Within WC, CuPt (space group Pmmn) is found to have an electronic density of states near the Fermi level (within about 0.2 eV) of 0.812 states/eV per atom and an average Fermi velocity of 3.688 10⁵ m/s.

ZnNaGe (space group P4/nmm) was studied in GGA-PBEsol (remark: doubtful), where its electronic density of states near the Fermi level (within about 0.2 eV) equals 0.282 states/eV per atom.

L10 AuCu (space group P4/mmm) (+0.5% biaxial strain in the (001) plane) was studied in PBEsol+D3(BJ), where its electronic density of states near the Fermi level (within about 0.2 eV) equals 0.306 states/eV per atom, its average Fermi velocity equals 10.93 10⁵ m/s, its strain energy per atom equals 0.262 meV atom⁻¹ and its mean in-plane stress σ∥ (positive = tensile) equals 0.727 GPa.

AlCuPt2 (space group P4/mmm) was studied in r²SCAN, where its electronic density of states near the Fermi level (within about 0.2 eV) equals 0.188 states/eV per atom and its average Fermi velocity equals 6.707 10⁵ m/s.